DFT results

According to HSE06@PBE, AlBN2 (space group P3m1, no. 156) ((0001)-plane biaxial strain: -1.5%) has a theoretical band gap of 5.07 eV.